Calculated properties

r²SCAN+rVV10 run on fluorinated α-Al2O3(0001), with 15.3 F per nm², top Al atom (originally bonded to 3 O and 3 F) carrying 2 CH3 (the surface has 2 F fewer), 1.37 nm² cell finished: atoms-in-molecules (AIM) Bader charge of Al = 2.55 e, combined Bader charge of the ligands = -1.54 e, displacement of the Al atom toward the vacuum = 0.11 angstrom, minimum bond length of the Al atom to the surface = 1.81 angstrom, number of remaining Al–surface bonds = 4
r²SCAN+rVV10 run on 5-coordinate surface site on α-AlF3(01-12), top Al atom (originally bonded to 5 F) carrying 1 H (the surface has 1 F fewer), 1.92 nm² supercell (remark: a state may be metastable) finished: atoms-in-molecules (AIM) Bader charge of Al = 2.61 e, displacement of the Al atom toward the vacuum = 0.00 angstrom, minimum bond length of the Al atom to the surface = 1.74 angstrom, number of remaining Al–surface bonds = 4
r²SCAN run on zinc-blende silicon carbide, point defect Al_Si finished: Q_Bader(Al), q = -1 = 2.40 e
r²SCAN run on orthorhombic tantalum(V) nitride, point defect Al_Ta, Wyckoff position 8f, coordinated by 6 N at 2.09 Å on average finished: Q_Bader(Al), q = +2 = 2.54 e, Q_Bader(Al), q = -2 = 2.54 e
r²SCAN+rVV10 run on In4AsP3 [P-43m], interstitial Al, an ordered alloy finished: Q_Bader(Al), q = +3 = 2.16 e, Q_Bader(Al), q = +2 = 1.90 e, Q_Bader(Al), q = +1 = 1.56 e
r²SCAN+rVV10 run on amorphous-phase AlOF, top Al atom (originally bonded to 4 F and 2 O) carrying 1 PMe3, restructured surface, 1.39 nm² supercell (remark: a state may be metastable; one site of one small amorphous model) finished: atoms-in-molecules (AIM) Bader charge of Al = 2.56 e, combined Bader charge of the ligands = 0.14 e, displacement of the Al atom toward the vacuum = 0.05 angstrom, minimum bond length of the Al atom to the surface = 1.79 angstrom, number of remaining Al–surface bonds = 5
HSE06 run on Al on N's site in a stack of amorphous HfO2 between TiN(001) electrodes with 5.2 more O per nm², 0.7 Å from the electrode's outer plane at interface 1, at a site bonded to 1 Hf + 5 Ti, 8.6×10¹³ per cm² (remark: one site in one model; the defect moves or rebonds away from this site; includes another atom's leaving its site) finished: atoms-in-molecules (AIM) net charge on the aluminum atom = 2.01 e
r²SCAN run on ordered Hf0.5Zr0.5O2 [Cmmm], point defect Al_i (remark: this charge state isn't settled) finished: Q_Bader(Al), q = +3 = 2.58 e, Q_Bader(Al), q = 0 = 2.58 e
LAK run on Al on W's site in a stack of monoclinic HfO2(010) between W(110) electrodes, electrode termination layer at interface 1, bonded to 2 O and 8 W atoms, sheet density 9.4×10¹³/cm² (remark: one site in one model; includes another atom's leaving its site) finished: atoms-in-molecules (AIM) net charge on the aluminum atom = 1.58 e